Calculated properties

Formula & Space group & Theory & Distance from indium to the closest atom in its first coordination shell [angstrom] & Maximum first-shell bond length around indium [angstrom] \\
\hline
AgZn$_{2}$InSe$_{4}$ & Pm & LDA & 2.500 & 2.635 \\
In$_{3}$AlN$_{4}$ & Pm & PBE & 2.132 & 2.241 \\
In$_{4}$S$_{3}$Se$_{3}$ & P2/m & r²SCAN+D3(BJ) & 2.525 & 2.910 \\
InGa$_{3}$Al$_{2}$P$_{6}$ & Pm & PBE & 2.529 & 2.557 \\
InGa$_{3}$O$_{6}$ & Cm & PBEsol & 2.114 & 2.213 \\
Cu$_{2}$InGaO$_{4}$ & C2/m & r2SCAN & 2.152 & 2.177 \\
Y$_{6}$InGaN$_{8}$ & C2/m & LDA & 2.323 & 2.333 \\
Sc$_{5}$InN$_{6}$ & C2/m & PBE & 2.326 & 2.345 \\
In3Se2S & Cm & PBE+D3(BJ) & 2.543 & 2.795 \\
Y$_{3}$InGa$_{3}$AlN$_{8}$ & Pm & PBE & 2.135 & 2.193 \\
Al$_{5}$InN$_{4}$As$_{2}$ & Cm & PBEsol & 2.133 & 2.172 \\
InAg$_{7}$O$_{4}$ & C2/m & PBE & 2.338 & 2.338 \\
Sr2InSbN4 & C2/m & PBE & 2.384 & 2.398 \\
In$_{2}$TeSe & Cm & r²SCAN+D3(BJ) & 2.651 & 2.839 \\
Ag$_{3}$In$_{4}$Sn & Pm & PBEsol & 2.783 & 3.799 \\
Ni$_{2}$InSb & P2$_{1}$ & PBE & 2.625 & 3.289 \\